First-principles data

r²SCAN+rVV10 run on perovskite SrHfO3 with 1 La for Sr and 1 Li for Sr in 8 formula units, lowest arrangement found, stress-free, space group Pm, pseudocubic axes a ≤ b ≤ c (remark: not checked against measurements; includes local shifts around the defects) finished: mean polar displacement of Hf along a = 0.025 Å, mean polar displacement of Hf along b = 0.040 Å, mean polar displacement of Hf along c = 0.000 Å, ionic polarization from formal charges = 10.7 μC/cm²